Formula, Symmetry, System, Theory, Remark, ²⁹Si principal hyperfine coupling constant (smallest in magnitude) [MHz], Intermediate-magnitude principal value of the ²⁹Si hyperfine tensor [MHz], Silicon-29 hyperfine interaction along the principal axis of strongest coupling [MHz]
4H-SiC, P63mc, "Cl on C's site next to Ti on Si's site, 4H polytype, charge 0, spin 1/2, on the quasi-cubic site of C and the quasi-cubic site of Si, about Cs symmetry, nucleus: Si with 3 C at 1.82 to 1.84 Å and 1 Cl at 2.24 Å, 3.84 Å from the atom with the most spin, mean of 2 alike", HSE06, the ground state is unsure; the isotropic part lacks core polarization, -9.11, -9.23, -12.5